Calculated properties

[binary-encounter-Bethe (BEB) theory on G0W0 levels//ωB97X-D3(BJ)] gaseous MnOBr2, name: dibromooxomanganese (remark: not checked against measurements): Maxwellian electron-impact ionization rate coefficient at Te = 2 eV = 2.9e-16 m³/s, Maxwellian electron-impact ionization rate coefficient at Te = 3 eV = 2.6e-15 m³/s, Maxwellian electron-impact ionization rate coefficient at Te = 5 eV = 1.8e-14 m³/s, Maxwellian electron-impact ionization rate coefficient at Te = 10 eV = 9.1e-14 m³/s